When the As_Si defect at film site 1 of Si/a-Ti₀.₅₀Si₀.₅₀ interface sample 4 (coordination environment: 1 Ti, 3 Si) is calculated with r2SCAN, the ΔV (doped − undoped) is 2.05 Å³, the energy left over after taking out the dopant atom is -3e-05 eV and the magnitude of the volume change remaining once the dopant is removed is 0.060 Å³. We ran r2SCAN (VASP, relaxed, spin orbit: False) on the In-on-Si defect in atomic layer 2 (site 1, next to 4 Si atoms) of the Si/amorphous Ti₀.₆₂Si₀.₃₈ junction, sample 1 and found that its E_seg relative to the bulk is -0.702 eV, its electron Schottky barrier shift ΔφBn is 0.257 eV and its ΔV (doped − undoped) is 7.79 Å³. When the O-covered Fe–Pd–Fe(110) surface under a strain of +2% is calculated with PET-MAD (a learned potential), the adsorption energy of atomic oxygen at 1/4 monolayer coverage is -5.89 eV, the differential adsorption energy of oxygen on going from 1/4 to 1/2 monolayer is -3.34 eV, the adsorption energy E_ads of the O added between 1/2 and 1 ML is -3.41 eV and the surface-normal vibrational wavenumber of O at 1/4 ML is 505 cm⁻¹. When C hopping along NH(for O)-Si⁴⁺-O at a Si(001)/SiO2 interface, model A (around 8: Si-O-Si 134° and 125°) is calculated with PET-MAD (a learned potential), the energy after the jump minus energy before is 0.716 eV and the migration barrier is 2.66 eV. We ran r2SCAN on a-Ti₀.₅₀(Si,Ge)0.50/Si₀.₅Ge₀.₅ (contact sample 22, dopant: Sb on Ge, plane 4, site 3, NN: 2 Ge, 2 Si) and found that its ΔV (doped − undoped) is 7.24 Å³, its energy left over after taking out the dopant atom is 0.00076 eV and its magnitude of the volume change remaining once the dopant is removed is 0.18 Å³. We ran HSE06 on the interfacial S diffusion step in Si(110)/SiO₂ (model C, entry 10, path Si⁰→Si²⁺→O, r(Si-Si) = 2.40 Å, θ(Si-O-Si) = 135°) and found that its form. energy w.r.t. the atom in c-Si is -1.26 eV, its energy after the jump minus energy before is 1.70 eV and its migration barrier is 2.78 eV. When Sb hopping along Si⁴⁺-O-Pb(for Si⁴⁺) in amorphous SiO2, model A (across 14: Si-O-Si 130°) is calculated with PET-MAD (a learned potential), the form. energy w.r.t. the atom in c-Si is -2.82 eV and the energy after the jump minus energy before is -0.857 eV. When O2 on Ir(111), with oxygen at 3/8 ML, beside the pair is calculated with r2SCAN (our DFT code), the O₂ dissociation energy barrier ΔE‡ is 0.10 eV, the energy change on dissociative chemisorption of O₂ is -2.18 eV and the work function before O₂ adsorption is 6.04 eV.